First-principles data

We ran r2SCAN on ZrHf (space group C2/m, monoclinic) and found that its interband part of Im ε(ω) at a photon energy of 3 eV is 18 and its interband part of Im ε(ω) at a photon energy of 5 eV is 7.1.
When La5ScAg4 (space group P4/mmm) is calculated with r2SCAN, the interband part of Im ε(ω) at a photon energy of 3 eV is 8.0 and the interband part of Im ε(ω) at a photon energy of 5 eV is 4.7.
We ran r2SCAN on La8PdGa2 (space group C2/m) and found that its interband part of Im ε(ω) at a photon energy of 0.5 eV is 97, its interband part of Im ε(ω) at a photon energy of 0.75 eV is 63, its interband part of Im ε(ω) at a photon energy of 1 eV is 46, its interband part of Im ε(ω) at a photon energy of 1.25 eV is 41, its interband part of Im ε(ω) at a photon energy of 1.5 eV is 33 and its interband part of Im ε(ω) at a photon energy of 2 eV is 24.
When In4Pd4Sr3 (space group I-43m, cubic) is calculated with r2SCAN, the interband part of Im ε(ω) at a photon energy of 0.5 eV is 93, the interband part of Im ε(ω) at a photon energy of 0.75 eV is 89, the interband part of Im ε(ω) at a photon energy of 1 eV is 42, the interband part of Im ε(ω) at a photon energy of 1.25 eV is 30, the interband part of Im ε(ω) at a photon energy of 1.5 eV is 13 and the interband part of Im ε(ω) at a photon energy of 2 eV is 6.8.
When Rh4MgCa2As3 (space group P-4m2, tetragonal) is calculated with r2SCAN, the interband part of Im ε(ω) at a photon energy of 3 eV is 9.0 and the interband part of Im ε(ω) at a photon energy of 5 eV is 5.3.
We ran r2SCAN on Sn3Rh2MgCa2 (space group Cm, monoclinic) and found that its interband part of Im ε(ω) at a photon energy of 3 eV is 11 and its interband part of Im ε(ω) at a photon energy of 5 eV is 7.1.
When SnZnMg (space group P6_3mc, hexagonal) is calculated with r2SCAN, the interband part of Im ε(ω) at a photon energy of 0.5 eV is 12, the interband part of Im ε(ω) at a photon energy of 0.75 eV is 20, the interband part of Im ε(ω) at a photon energy of 1 eV is 21, the interband part of Im ε(ω) at a photon energy of 1.25 eV is 17, the interband part of Im ε(ω) at a photon energy of 1.5 eV is 21 and the interband part of Im ε(ω) at a photon energy of 2 eV is 69.
We ran r2SCAN on In3Y2Ca2 (space group R-3m, rhombohedral) and found that its interband part of Im ε(ω) at a photon energy of 0.5 eV is 47, its interband part of Im ε(ω) at a photon energy of 0.75 eV is 31, its interband part of Im ε(ω) at a photon energy of 1 eV is 29, its interband part of Im ε(ω) at a photon energy of 1.25 eV is 24, its interband part of Im ε(ω) at a photon energy of 1.5 eV is 19 and its interband part of Im ε(ω) at a photon energy of 2 eV is 17.
We ran r2SCAN on La2PdPt (space group R-3m) and found that its interband part of Im ε(ω) at a photon energy of 0.5 eV is 7.6, its interband part of Im ε(ω) at a photon energy of 0.75 eV is 2.1, its interband part of Im ε(ω) at a photon energy of 1 eV is 12, its interband part of Im ε(ω) at a photon energy of 1.25 eV is 25, its interband part of Im ε(ω) at a photon energy of 1.5 eV is 36 and its interband part of Im ε(ω) at a photon energy of 2 eV is 11.
When Nb3V4Sn2 (space group P-3m1) is calculated with r2SCAN, the interband part of Im ε(ω) at a photon energy of 3 eV is 24 and the interband part of Im ε(ω) at a photon energy of 5 eV is 11.
When quadruple perovskite Mn4Cu3SmO12 (space group Im-3, cubic) is calculated with r2SCAN+U, the interband part of Im ε(ω) at a photon energy of 3 eV is 6.1 and the interband part of Im ε(ω) at a photon energy of 5 eV is 6.2.
We ran r2SCAN on Ag2F3 (space group R-3c, rhombohedral) and found that its interband part of Im ε(ω) at a photon energy of 3 eV is 0.14 and its interband part of Im ε(ω) at a photon energy of 5 eV is 0.86.
We ran r2SCAN on InZn4La2Si3 (space group P-4m2, tetragonal) and found that its interband part of Im ε(ω) at a photon energy of 3 eV is 19 and its interband part of Im ε(ω) at a photon energy of 5 eV is 7.6.
When Ir2TaHfCa (space group I-4m2, tetragonal) is calculated with r2SCAN, the interband part of Im ε(ω) at a photon energy of 3 eV is 11 and the interband part of Im ε(ω) at a photon energy of 5 eV is 11.
We ran r2SCAN+rVV10 on AuLa5Se4 (space group Immm, orthorhombic) and found that its interband part of Im ε(ω) at a photon energy of 3 eV is 3.3 and its interband part of Im ε(ω) at a photon energy of 5 eV is 6.6.
We ran r2SCAN on Al2GaCuLa (space group Imm2, orthorhombic) and found that its interband part of Im ε(ω) at a photon energy of 0.5 eV is 49, its interband part of Im ε(ω) at a photon energy of 0.75 eV is 39, its interband part of Im ε(ω) at a photon energy of 1 eV is 32, its interband part of Im ε(ω) at a photon energy of 1.25 eV is 35, its interband part of Im ε(ω) at a photon energy of 1.5 eV is 28 and its interband part of Im ε(ω) at a photon energy of 2 eV is 27.
We ran r2SCAN on ZrTiV4 (space group I-4m2) and found that its interband part of Im ε(ω) at a photon energy of 0.5 eV is 122, its interband part of Im ε(ω) at a photon energy of 0.75 eV is 60, its interband part of Im ε(ω) at a photon energy of 1 eV is 40, its interband part of Im ε(ω) at a photon energy of 1.25 eV is 36, its interband part of Im ε(ω) at a photon energy of 1.5 eV is 35 and its interband part of Im ε(ω) at a photon energy of 2 eV is 34.
We ran r2SCAN on SnCu3 (space group Pm-3m, cubic) and found that its interband part of Im ε(ω) at a photon energy of 0.5 eV is 14, its interband part of Im ε(ω) at a photon energy of 0.75 eV is 17, its interband part of Im ε(ω) at a photon energy of 1 eV is 32, its interband part of Im ε(ω) at a photon energy of 1.25 eV is 31, its interband part of Im ε(ω) at a photon energy of 1.5 eV is 23 and its interband part of Im ε(ω) at a photon energy of 2 eV is 8.5.
When SnGa3Ir4Ca2 (space group P-4m2, tetragonal) is calculated with r2SCAN, the interband part of Im ε(ω) at a photon energy of 3 eV is 9.8 and the interband part of Im ε(ω) at a photon energy of 5 eV is 5.2.
When AlZnHf (space group P-6m2, hexagonal) is calculated with r2SCAN, the interband part of Im ε(ω) at a photon energy of 3 eV is 16 and the interband part of Im ε(ω) at a photon energy of 5 eV is 13.
We ran r2SCAN on Zn6Hf5Sc (space group Immm, orthorhombic) and found that its interband part of Im ε(ω) at a photon energy of 3 eV is 14 and its interband part of Im ε(ω) at a photon energy of 5 eV is 7.3.
We ran r2SCAN on Rh4NbLa2As3 (space group P-4m2, tetragonal) and found that its interband part of Im ε(ω) at a photon energy of 3 eV is 17 and its interband part of Im ε(ω) at a photon energy of 5 eV is 10.
We ran r2SCAN on RhPd2Al4 (space group Cmmm) and found that its interband part of Im ε(ω) at a photon energy of 0.5 eV is 62, its interband part of Im ε(ω) at a photon energy of 0.75 eV is 37, its interband part of Im ε(ω) at a photon energy of 1 eV is 24, its interband part of Im ε(ω) at a photon energy of 1.25 eV is 18, its interband part of Im ε(ω) at a photon energy of 1.5 eV is 16 and its interband part of Im ε(ω) at a photon energy of 2 eV is 11.
We ran r2SCAN on CaSn3 (space group P4mm) and found that its interband part of Im ε(ω) at a photon energy of 0.5 eV is 148, its interband part of Im ε(ω) at a photon energy of 0.75 eV is 158, its interband part of Im ε(ω) at a photon energy of 1 eV is 97, its interband part of Im ε(ω) at a photon energy of 1.25 eV is 58, its interband part of Im ε(ω) at a photon energy of 1.5 eV is 48 and its interband part of Im ε(ω) at a photon energy of 2 eV is 25.
We ran r2SCAN on Ti8Sb (space group I4/mmm, tetragonal) and found that its interband part of Im ε(ω) at a photon energy of 0.5 eV is 66, its interband part of Im ε(ω) at a photon energy of 0.75 eV is 58, its interband part of Im ε(ω) at a photon energy of 1 eV is 47, its interband part of Im ε(ω) at a photon energy of 1.25 eV is 35, its interband part of Im ε(ω) at a photon energy of 1.5 eV is 31 and its interband part of Im ε(ω) at a photon energy of 2 eV is 18.
We ran r2SCAN on Ga4PtRuSc2 (space group Amm2, orthorhombic) and found that its interband part of Im ε(ω) at a photon energy of 0.5 eV is 89, its interband part of Im ε(ω) at a photon energy of 0.75 eV is 37, its interband part of Im ε(ω) at a photon energy of 1 eV is 28, its interband part of Im ε(ω) at a photon energy of 1.25 eV is 23, its interband part of Im ε(ω) at a photon energy of 1.5 eV is 20 and its interband part of Im ε(ω) at a photon energy of 2 eV is 16.
We ran r2SCAN on Cu6PtPd5 (space group Cmmm, orthorhombic) and found that its interband part of Im ε(ω) at a photon energy of 0.5 eV is 34, its interband part of Im ε(ω) at a photon energy of 0.75 eV is 31, its interband part of Im ε(ω) at a photon energy of 1 eV is 22, its interband part of Im ε(ω) at a photon energy of 1.25 eV is 22, its interband part of Im ε(ω) at a photon energy of 1.5 eV is 23 and its interband part of Im ε(ω) at a photon energy of 2 eV is 19.
When RuNb2B2 (space group P4/mbm, tetragonal) is calculated with r2SCAN, the interband part of Im ε(ω) at a photon energy of 0.5 eV is 70, the interband part of Im ε(ω) at a photon energy of 0.75 eV is 68, the interband part of Im ε(ω) at a photon energy of 1 eV is 37, the interband part of Im ε(ω) at a photon energy of 1.25 eV is 34, the interband part of Im ε(ω) at a photon energy of 1.5 eV is 31 and the interband part of Im ε(ω) at a photon energy of 2 eV is 23.
When BiCaO3 (space group R-3, rhombohedral) is calculated with r2SCAN, the interband part of Im ε(ω) at a photon energy of 0.5 eV is 11, the interband part of Im ε(ω) at a photon energy of 0.75 eV is 1.4, the interband part of Im ε(ω) at a photon energy of 1 eV is 0.59, the interband part of Im ε(ω) at a photon energy of 1.25 eV is 0.26, the interband part of Im ε(ω) at a photon energy of 1.5 eV is 0.10 and the interband part of Im ε(ω) at a photon energy of 2 eV is 0.02.
When RhMgSc2 (space group Immm, orthorhombic) is calculated with r2SCAN, the interband part of Im ε(ω) at a photon energy of 3 eV is 14 and the interband part of Im ε(ω) at a photon energy of 5 eV is 7.0.
When SrPtAg (space group P21/c) is calculated with r2SCAN, the interband part of Im ε(ω) at a photon energy of 0.5 eV is 41, the interband part of Im ε(ω) at a photon energy of 0.75 eV is 36, the interband part of Im ε(ω) at a photon energy of 1 eV is 25, the interband part of Im ε(ω) at a photon energy of 1.25 eV is 19, the interband part of Im ε(ω) at a photon energy of 1.5 eV is 14 and the interband part of Im ε(ω) at a photon energy of 2 eV is 12.
When Al2AgPtTi2 (space group P-6m2, hexagonal) is calculated with r2SCAN, the interband part of Im ε(ω) at a photon energy of 3 eV is 10 and the interband part of Im ε(ω) at a photon energy of 5 eV is 13.